Computed values

Formula, Space group, Case, Method, Remark, Result
"AlMe2(OiPr) adsorbed on TiN(111), with a full layer of O in the places of the next N, and H on one O in three", -, molecularly adsorbed at 1.08 per nm², r²SCAN+rVV10, "an idealized termination; at best metastable, as a reacted form is lower in r2SCAN+rVV10", net Bader charge of the adsorbate 0.04 e; adsorbate-induced work function change 0.17 eV
amorphous phase of In-Ga-Zn-O with 10:1:1 cation stoichiometry, -, "O atom (bonded to 3 In at 2.06 to 2.09 Å), defect-free, melt-quenched sample 3", LAK on r²SCAN geometries, such values missed their lab check; a learned potential made the glass, NQCC C_Q for ¹⁷O 4.40 MHz
amorphous SiO2 with 4.1 OH/nm², -, "reaction O-[C2H6ClSi]* + Ru(EtCp)2 → O-Ru(EtCp)* + [C2H6ClSi]EtCp (Ru(EtCp)2 = bis(ethylcyclopentadienyl)ruthenium) at a full inhibitor layer of dichlorodimethylsilane (bound by SiMe2Cl2 + H* → SiC2H6Cl* + HCl; 2.8 per nm²), less one molecule per cell,, in-plane cell area 1.45 nm²", ωB97M-V//r²SCAN+rVV10, "not checked against measurements; from a constrained structure, not a true saddle; one patch of a glass that a learned potential made; the slab has a lower form", transition-state energy relative to the separated reactants 2.01 eV; activation barrier relative to the adsorbed state 3.00 eV
α-Al2O3, "R-3c, #167", substitutional As impurity at the Al site, HSE06, -, "nearest-neighbour As–O distance, charge state +2 1.79 Å; displacement of As from the lattice site in charge state +2 0.07 Å; nearest-neighbour As–O distance, charge state 0 2.01 Å; displacement of As from the lattice site in charge state 0 0.10 Å; nearest-neighbour As–O distance, charge state -1 1.97 Å; displacement of As from the lattice site in charge state -1 0.62 Å"
low-density amorphous InGaZnO4 (5.53 g/cm³), -, "Ga atom (bonded to 4 O at 1.79 to 1.92 Å), defect-free, melt-quenched sample 6", LAK on r²SCAN geometries, such values missed their lab check; a learned potential made the glass, quadrupole interaction constant C_Q of the ⁷¹Ga nucleus -23.5 MHz
dissociation of adsorbed CHCHCHCC into adsorbed C2H2 and CHCC on the Si-terminated NbSi2(10-12) surface, -, -, harmonic transition-state theory on r²SCAN+rVV10//rev-vdW-DF2, "the same calculation in rev-vdW-DF2 missed its lab check on barriers; the barrier may be far too high, as the path may not begin at the reactant's lowest pose", log10 k_fwd (s⁻¹) at 200 °C -4.7; log10 k_fwd (s⁻¹) at 300 °C -1.5; log10 k_fwd (s⁻¹) at 400 °C 0.8
reaction MoO(EtCp)* → Mo(EtCp)* + O* on Mo(110), -, -, optB88-vdW//rev-vdW-DF2, this method puts whole depositions too far uphill, ΔEr (each adsorbed species calculated separately) 0.07 eV
adsorbed SiH4 on the clean p(2×2)-reconstructed Si0.5Ge0.5(100) surface with buckled dimers, -, molecularly adsorbed at 0.82 per nm², rev-vdW-DF2//r²SCAN+rVV10, the same calculation in r2SCAN+rVV10 missed its lab check; one random arrangement of the alloy, "electronic adsorption energy ΔE_ads, exothermic negative -0.34 eV"